Calculated properties

Within GAM, the (100) surface of Ca4BiTe2Br (space group I4/mmm) (12.5 Å film) is found to have a conduction band minimum below the vacuum level of 2.77 eV.
Neutral gold on the chromium site in cubic Au1 Cr4 In1 S8 (space group No. 216) (28-atom host supercell, chemical potentials taken from the elemental phases) was studied in SCAN (remark: doubtful: it includes the strain energy of another functional's geometry), where its formation energy E$_f$ equals 3.74 eV.
Within DFT (r2SCAN), Li substituting for Mg in BaMgAg (space group Pnma) (1 in 8) (remark: doubtful: the result may have an error that comes from the set-up or the analysis) is found to have a doped-site bond distance d$_{avg}$, averaged over the 4 nearest neighbours of 3.025 angstrom.
Within DFT (r2SCAN), a tetragonal Ga4 Ir3 Pt1(110) slab (space group No. 123) (4.1-Å-thick slab) is found to have a nearest-neighbor distance averaged over all atoms of 2.597 angstrom, a distance between the top and bottom atomic planes of the slab of 2.465 angstrom and a shortest nearest-neighbor distance of 2.567 angstrom.
The (110) surface of TaRuFeAl (space group F-43m) (4.2 Å film) was studied in DFT (r2SCAN), where its maximum site-projected spin moment equals 2.423 μ_B.
Within hybrid DFT (HSE06), a neutral Ag interstitial in La2Ni3AgSi4 (space group P-4m2) (30-atom cell, from the pure elements) (remark: doubtful: it includes the strain energy of another functional's geometry) is found to have a formation energy E$_f$ of 1.73 eV.
Within hybrid DFT (HSE06), a trigonal Ag2 Ca1 S2(11$\bar{2}$0) slab (space group No. 164) (8.3-Å-thick slab) is found to have a surface energy of 0.60 J m⁻².
Within mTASK, tetragonal Co1 Si1 Y1 (space group No. 129) is found to have a near-Fermi-level density of states (DOS, window half-width ≈ 0.2 eV) of 0.333 states/eV per atom.
Within DFT (PBEsol), a rhombohedral Pb3 S3 Se1 Sn1(11$\bar{2}$0) slab (space group No. 160) (8.4-Å-thick slab) is found to have a conduction band minimum below the vacuum level of 3.47 eV.
Within DFT (LDA), a palladium-for-antimony substitution (site 2 of 2) in trigonal GeSb$_4$Te$_7$ (1-in-16 replacement) (remark: doubtful: the moment doesn't fit the electron count, so bands are partly filled on this k-mesh) is found to have a calculated energy separation between the highest filled and lowest empty states of 0.000 eV.
Within hybrid DFT (HSE06), a neutral missing zinc atom (site 1 of 4) in trigonal Ag1 Ga4 Zn7 (space group No. 164) (cell size N$_{atoms}$ = 48) is found to have a near-Fermi-level density of states (DOS, window half-width ≈ 0.4 eV) of 0.283 states/eV per atom.
Au substituting for Cu in stannite Cu2CdSnS4 (space group I-42m) (1 in 8) was studied in SevenNet-0 (machine-learned potential), where its energy of substitution equals 0.77 eV.